Simulation summary

Within SevenNet-0+D3(BJ) (machine-learned potential), Zr2N2O in I4/mmm is found to have a formation enthalpy of -2.02 eV per atom. Ag2B2TeSe3 in C2 was studied in optB88-vdW (remark: doubtful: it includes the strain energy of another functional's geometry), where its formation enthalpy equals 0.02 eV per atom. Mn3V2O8 in P-1 was studied in r2SCAN meta-GGA, where its formation enthalpy equals -2.34 eV per atom. Within r2SCAN meta-GGA, Pb3Hf2TiO9 (lead hafnium titanium oxide) in P3m1 is found to have a formation enthalpy of -2.68 eV per atom.